| Formula | Space group | Functional | Volume [Å³/atom] |
|---|---|---|---|
| GdGePt | Pnma | r²SCAN | 20 |